HSE run on monoclinic Ca3Al2TiO8 (No. 4) finished: calculated minimum direct band gap = 4.79 eV, bandgap calculated with spin–orbit coupling (SOC) = 4.79 eV